W$_{2}$Ta$_{2}$S$_{7}$Te in P3m1 was studied in r2SCAN+D3(BJ), where its electronic density of states near the Fermi level (within about 0.4 eV) equals 0.343 states/eV per atom.
Al$_{10}$Cu$_{2}$Pt$_{3}$ in I4/mmm was studied in LDA, where its electronic density of states near the Fermi level (within about 0.4 eV) equals 0.358 states/eV per atom.
Within TM, Nb$_{5}$Ge in Cmmm is found to have an electronic density of states near the Fermi level (within about 0.4 eV) of 0.874 states/eV per atom.
Within PBEsol, a Sr substitutional on Ca ($\mathrm{Sr_{Ca}}$) in Sc$_{2}$YCaSe$_{4}$ in P2/m (1 in 4) is found to have an electronic density of states near the Fermi level (within about 0.4 eV) of 0.492 states/eV per atom.
Within LDA, MnSiGe in Fmm2 is found to have an electronic density of states near the Fermi level (within about 0.4 eV) of 0.435 states/eV per atom, a degree of spin polarisation around E$_{F}$ of 51.88 %, a highest spin moment of any atom of 0.986 μB, a magnetocrystalline anisotropy energy (positive for an easy axis) of 0.012 meV/atom, a magnetocrystalline anisotropy energy density (positive for an easy axis) of 0.155 MJ/m³ and an orbital part of the moment on the most strongly magnetic element of 0.001 μB.
A Cd substitutional on Co ($\mathrm{Cd_{Co}}$) in ZrCo$_{2}$Si$_{2}$ in I4/mmm (10% Cd) was studied in PBEsol, where its electronic density of states near the Fermi level (within about 0.4 eV) equals 0.622 states/eV per atom.
PtNi$_{3}$La$_{2}$Ge$_{4}$ in C222 was studied in r2SCAN+SOC, where its electronic density of states near the Fermi level (within about 0.4 eV) equals 0.577 states/eV per atom.
A Co substitutional on Mo ($\mathrm{Co_{Mo}}$) in A15 AlMo$_{3}$ in Pm$\bar{3}$n (8.33% Co) was studied in BLYP, where its electronic density of states near the Fermi level (within about 0.4 eV) equals 0.620 states/eV per atom.
A neutral Pd self-interstitial ($\mathrm{Pd_{i}}$) in PdTe in R3m (30-atom cell) was studied in HSE06, where its electronic density of states near the Fermi level (within about 0.4 eV) equals 0.363 states/eV per atom.
Within PBEsol, a Se substitutional on As ($\mathrm{Se_{As}}$) in GaIn$_{2}$P$_{2}$As in P$\bar{3}$m1 (1 in 4) is found to have an electronic density of states near the Fermi level (within about 0.4 eV) of 0.427 states/eV per atom.
A neutral Al-on-Ag antisite (next to 2 Ag, 5 Al and 5 Co) in Co3Ag2Al3 in C2 (32-atom cell) was studied in HSE06, where its electronic density of states near the Fermi level (within about 0.4 eV) equals 0.201 states/eV per atom, its degree of spin polarisation around E$_{F}$ equals 2.80 %, its net spin magnetisation per cell equals 20.44 μB and its highest spin moment of any atom equals 1.898 μB.
Within r2SCAN, a Pt substitutional on Ga ($\mathrm{Pt_{Ga}}$) in GaAgSc$_{2}$ in Fm$\bar{3}$m (1 in 8) is found to have an electronic density of states near the Fermi level (within about 0.4 eV) of 0.681 states/eV per atom.
A neutral Fe vacancy (site 2 of 2) in FeNi2 in P-62m (27-atom cell) was studied in r2SCAN+rVV10, where its electronic density of states near the Fermi level (within about 0.4 eV) equals 0.777 states/eV per atom, its degree of spin polarisation around E$_{F}$ equals -65.12 %, its net spin magnetisation per cell equals 35.85 μB and its highest spin moment of any atom equals 3.228 μB.
Within OFR2, Cr3Si-type PtV$_{3}$ is found to have an electronic density of states near the Fermi level (within about 0.4 eV) of 1.187 states/eV per atom.
TaTi4WRu6 in Imm2 was studied in PBEsol, where its electronic density of states near the Fermi level (within about 0.4 eV) equals 0.827 states/eV per atom and its ΔH$_{mix}$ relative to Ta$_{5}$WRu$_{6}$ (Immm) and Ti$_{5}$WRu$_{6}$ (Immm) equals 25.09 meV/atom.
L12 Ni$_{3}$Ti was studied in r2SCAN (remark: doubtful: the average over energy may be far from the value at the Fermi level itself, and can even change the other way), where its electronic density of states near the Fermi level (within about 0.4 eV) equals 0.721 states/eV per atom.